DFT results

[r2SCAN+rVV10 with HSE06 band edges] YSe(100) [Fm-3m] deposited on InP(100) [F-43m], lattice match 2 (remark: this method failed a lab check: a barrier's change between two metals on one substrate): Schottky barrier height for electrons = 0.933 eV, Schottky barrier height for holes = 0.449 eV
[r2SCAN+rVV10 with HSE06 band edges] V3Si(110) [Pm-3n] deposited on CdS(11-20) [P6_3mc] (remark: this method failed a lab check: a barrier's change between two metals on one substrate): Schottky barrier height for electrons = -0.0432 eV, Schottky barrier height for holes = 2.23 eV
[r2SCAN with hybrid band edges] amorphous Al0.9Ta0.1O1.6 on GaN (remark: a learned potential made the glass; this method failed a lab check: barrier for electrons): ΔEc (Al0.9Ta0.1O1.6 relative to GaN) = 2.46 eV
[r2SCAN+rVV10 with HSE06 band edges] Pt(111) [Fm-3m] deposited on BeO(11-20) [P6_3mc] (remark: this method failed a lab check: a barrier's change between two metals on one substrate): Schottky barrier height for electrons = 5.67 eV, Schottky barrier height for holes = 3.92 eV
[r2SCAN+rVV10 with HSE06 band edges] YGa2(0001) [P6/mmm] deposited on Zr3GeO8(001) [I-42m] (remark: this method failed a lab check: a barrier's change between two metals on one substrate): Schottky barrier height for electrons = 0.784 eV, Schottky barrier height for holes = 4.93 eV
[r2SCAN+rVV10 with HSE06 band edges] NbN(100) [Fm-3m] deposited on RbAu(110) [Pm-3m] (remark: this method failed a lab check: a barrier's change between two metals on one substrate): Schottky barrier height for electrons = -0.101 eV, Schottky barrier height for holes = 0.281 eV
[r2SCAN with HSE06 band edges] Tm/CdZnTe2(110) interface (remark: this method failed a lab check: a barrier's change between two contacts on one III–V crystal; this method failed a lab check: a barrier's change between two nitrides or other such compounds on Si or Ge; 4f levels left out): Schottky barrier height for electrons = -0.000736 eV, Schottky barrier height for holes = 1.48 eV
[r2SCAN+rVV10 with HSE06 band edges] P63/mmc Mg(0001) on Cmc21 Mg2PN3(100) (remark: this method failed a lab check: a barrier's change between two metals on one substrate): Schottky barrier height for electrons = 2.97 eV, Schottky barrier height for holes = 2.18 eV